DFT results

| formula | space group | system | theory | remark | result | lab value |
|---|---|---|---|---|---|---|
| NiCuAl | No. 156 | neutral missing Ni atom, supercell of 27 atoms | PBE | - | average nearest-neighbor outward relaxation at the defect site -0.004 Å; largest atomic shift in the host crystal 0.073 Å | - |
| perovskite SrFeO$_3$ | - | La-on-Sr substitution, doped with 25% lanthanum | PBE | - | density of electronic states g(E) within roughly 0.4 eV on either side of the Fermi level 0.296 states/eV per atom; electron spin polarization in an energy window around E$_F$ -42.88 %; total spin moment per cell 13.42 Bohr magnetons; maximum spin magnetic moment on a single atom 2.811 Bohr magnetons | - |
| Y$_2$ScAlO$_6$ | - | (11$\bar{2}$0)-oriented film, thickness ~8 Å, Se replacing the outermost O atoms | HSEsol | - | EA 3.73 eV | - |
| HfZr$_2$CN$_2$ | No. 71 | (010) face, 9.2-Å-thick slab | PBE | - | surface formation energy 1.46 J m-2 | - |
| TiCoNi2Al2 | Amm2 | (010) surface, 4.1 Å film | PBEsol | - | average nearest-neighbor distance 2.425 Å; vertical distance between the film's topmost and bottommost nuclei 2.373 Å; shortest interatomic distance 2.364 Å | - |
| Li$_3$Ag | No. 225 | neutral Ag antisite on the Li site (next to 8 Li), Li-rich limit, 32-atom supercell | PBEsol | - | defect formation enthalpy ΔH$_f$ 0.29 eV | - |
| ordered TiSi$_{0.875}$Ge$_{0.125}$ | No. 12 | - | r²SCAN | - | density of electronic states g(E) within roughly 0.4 eV on either side of the Fermi level 0.536 states/eV per atom | - |
| ordered AlP$_{0.5}$As$_{0.5}$ | No. 115 | neutral missing P atom (site 1 of 2), supercell of 24 atoms | PBE+D3 | doubtful | total spin moment per cell 0.334 Bohr magnetons; maximum spin magnetic moment on a single atom 0.029 Bohr magnetons | - |
| InBNSb | No. 160 | (11$\bar{2}$0) face, 9.0-Å-thick slab | r²SCAN | - | surface formation energy 0.52 J m-2 | - |
| In$_2$S$_3$ | No. 167 | (0001) face, 11.9-Å-thick slab | PET-MAD-S 1.6 (machine-learned potential) | - | surface formation energy 0.19 J m-2 | - |
| HfO$_2$ | No. 137 | - | HSE06@PBE | - | computed energy gap 6.54 eV | HfO2 (phase not stated): band gap = 6.0 eV |
| MoRu$_2$Co | No. 123 | Ti-on-Mo substitution, doped with 25% titanium | PBE | - | unit-cell parameter a 3.780 Å; lattice constant c 3.742 Å; mean dopant–neighbour distance over the 12 closest atoms 2.677 Å; atomic volume change ΔΩ/Ω$_0$ -0.065 % | - |